Computed values

At the DFT (r2SCAN) level, the (310) surface of NdPt3 (Pm-3m) shows a surface energy of 1.43 J/m².